Simulation summary

EAM (force field) predicts that a (100)-oriented surface of Au3Ag5 in #119 (8.1 Å film) has an E_surf of 1.01 J/m^2. r2SCAN predicts that a (110)-oriented surface of inverse Heusler Fe2CoGe (8.0 Å film) has an average distance from each atom to its closest neighbor of 2.420 Å, a separation of the film's two opposite outermost atomic planes of 6.338 Å and a shortest interatomic distance d_min of 2.396 Å. LDA gives a sheet of HfSn2S6 in P-31m (1 layer) a computed band-gap energy of 0.85 eV. MACE-MPA-0+D3(BJ) (machine-learned potential) predicts that Ti at the Sn position (Ti_Sn) in chalcopyrite CdSnP2 (1 in 8) has a substitution energy E_sub of -0.57 eV. r2SCAN gives Ni at the Ir position (Ni_Ir) in Ti5TaIr2 in #115 (1 in 8) a cell parameter a of 5.008 Å, a unit-cell edge length c of 5.016 Å, a mean distance between the dopant and its 12 nearest neighbours of 2.795 Å and a relative change in volume per atom of -0.501 %. MVS gives a neutral Sn antisite on the Se site (Sn_Se) in LaSnSe in #139 (30-atom cell) a near-Fermi-level density of states (DOS, window half-width ≈ 0.4 eV) of 0.271 states/eV per atom. MACE-MPA-0 (machine-learned potential) gives CaRhBi2 in #129 a formation energy of -0.49 eV per atom. r2SCAN+rVV10 gives a neutral Cu vacancy (V_Cu) (8-fold site) in MnCu3Al4 in #123 (32-atom cell) a near-Fermi-level density of states (DOS, window half-width ≈ 0.4 eV) of 0.261 states/eV per atom, a spin polarisation of the electronic states near the Fermi level of -14.61 %, a total spin magnetic moment of the cell of 11.83 Bohr magnetons and a maximum local spin moment of 3.149 Bohr magnetons. PET-OMat-S (machine-learned potential) gives Sn4GeSiC2 in #6 a bulk modulus of 45 GPa. HSE06 gives TiMo2TaS8 in #187 (remark: doubtful: it includes the strain energy of another functional's geometry) a formation energy of -1.07 eV per atom. r2SCAN+D3(BJ) predicts that In substituting for Ga (site 3 of 7) in Ga7AlTe2Se6 in P3m1 (1 in 28) has a cell parameter a of 3.848 Å, a unit-cell edge length c of 32.65 Å, a mean distance between the dopant and its 4 nearest neighbours of 2.610 Å and a relative change in volume per atom of 0.596 %. vdW-DF-cx predicts that Al at the Sn position (Al_Sn) (4-fold site) in BaIr2Sn2 in #67 (1 in 12) (remark: doubtful: it includes the strain energy of another functional's geometry) has a substitution energy E_sub of -0.41 eV. PBEsol predicts that Cl at the Se position (Cl_Se) in RbFeSe2 in #15 (1 in 16) (remark: doubtful) has a total spin magnetic moment of the cell of 0.104 Bohr magnetons and a maximum local spin moment of 2.740 Bohr magnetons. PBEsol predicts that a (101)-oriented surface of rutile WO2 (4.7 Å film) has an E_surf of 1.40 J/m^2. PBEsol predicts that Ge at the Bi position (Ge_Bi) in CaBiS2Cl in #12 (1 in 6) has a substitution energy E_sub of 1.05 eV. MS0 predicts that a (10-10)-oriented surface of ScRhAs in #189 (22.7 Å film) (remark: doubtful: it includes the strain energy of another functional's geometry) has an E_surf of 1.67 J/m^2. PET-OMat-S (machine-learned potential) gives In at the Sn position (In_Sn) (site 2 of 3) in Sn5Te7 in #164 (1 in 15) (remark: doubtful: it includes the strain energy of another functional's geometry) a substitution energy E_sub of -0.10 eV. mTASK gives Hf5N4 in #87 a near-Fermi-level density of states (DOS, window half-width ≈ 0.2 eV) of 0.375 states/eV per atom. HISS gives the neutral Y self-interstitial (Y_i) in Y3PtAl3Si2 in #189 (27-atom cell) a near-Fermi-level density of states (DOS, window half-width ≈ 0.4 eV) of 0.310 states/eV per atom. PBEsol predicts that ScMnSi in #129 has a formation energy of -0.66 eV per atom. PET-OMAD-S (machine-learned potential) gives As substituting for S (site 6 of 6) in Mo3ReS6Te2 in P1 (1 in 12) (remark: doubtful: it includes the strain energy of another functional's geometry) a substitution energy E_sub of 0.79 eV. PBEsol+DMFT predicts that TaTi2Fe3As3 in #38 has a largest lasting magnetic moment of any d shell in the paramagnetic regime of 0.523 Bohr magnetons, a largest instantaneous d-electron local moment of 1.798 Bohr magnetons and a ratio of the quasiparticle effective mass to the band mass of 1.526. PBEsol gives Ba4LaO5 in I4 an atomic volume of 19.7 Å3/atom. vdW-DF-cx gives Ge at the N position (Ge_N) in PNF2 in #36 (1 in 8) a total spin magnetic moment of the cell of 1 Bohr magnetons and a maximum local spin moment of 0.614 Bohr magnetons.